TiMoCu4Ag2 (#115) by r²SCAN => calculated band gap 0.00 eV